tetragonal RhRu<sub>8</sub> [I4/mmm, #139] by r²SCAN -> incompressibility 329 GPa
orthorhombic PRuSc [Pnma, #62] by r²SCAN -> mean atomic volume 15.0 A^3/atom
Ag2HgGeS4 [Pc] by r2SCAN+rVV10 -> mean atomic volume 22.8 A^3/atom
tetragonal ordered Mg<sub>0.75</sub>Hg<sub>0.25</sub>Te [I-42m, #121], temperature: 600, bands: hse06, carriers: holes, doping: 19 by perturbation theory (r2SCAN) -> ε<sub>∞</sub> (AMSET input) 6.1
Sc2GeS [R-3m] by Boltzmann equation in r2SCAN (remark: without scattering by electrons; metallic, and in good metals electrons carry most of the heat; the lattice part leaves out scattering by electrons, so may be too high) -> electronic thermal conductivity at 300 K from the Wiedemann–Franz law (r2SCAN) 28.00 W/m-K, κ<sub>L</sub>,max/κ<sub>L</sub>,min at 300 K (r2SCAN, BTE) 1.02, r2SCAN BTE phonon thermal conductivity κ<sub>ph</sub> in the direction of poorest heat conduction at 300 K 13.50 W/m-K, average κ<sub>L</sub> (r2SCAN, 300 K) 13.67 W/m-K
tetragonal La<sub>2</sub>MgSb<sub>4</sub> [P-4m2, #115] by r²SCAN -> mean atomic volume 31.0 A^3/atom
defect chalcopyrite Al<sub>2</sub>Te<sub>4</sub>Zn, temperature: 300, grain: 20 by GGA-PBEsol -> phonon contribution to the thermal conductivity along c at 300 K (Peierls–Boltzmann equation, GGA-PBEsol) 4.71 W/m-K
trigonal C<sub>2</sub>Cs<sub>2</sub>Pt [P-3m1, #164] by Meep, on r2SCAN with the gap of HSE06 -> polarization extinction ratio (PER) of the wire grid at 248 nm 10.3 dB, wire-grid transmission for the passed polarisation at 248 nm 48 %
hexagonal Fe<sub>3</sub>Sn by r2SCAN+DMFT at 600 K with a fixed double counting -> κ<sub>el</sub> (DMFT, PM phase, T = 600 K) 10.1 W/m-K
rhombohedral BiO<sub>12</sub>Y<sub>6</sub> [R-3, #148] by r²SCAN -> density 5.86 g/cm^3, E<sub>compound</sub> − E<sub>competing</sub> phases 19 meV/atom, crystal binding energy relative to isolated atoms 6.46 eV per atom, total DOS at the Fermi energy 0.44 per eV per atom
ZnSiBi2 [I-42d] by r2SCAN+rVV10 -> mean atomic volume 30.1 A^3/atom
monoclinic HfO<sub>4</sub>Rb<sub>4</sub> [P2<sub>1</sub>/c, #14] by HSE06 -> computed energy gap 4.11 eV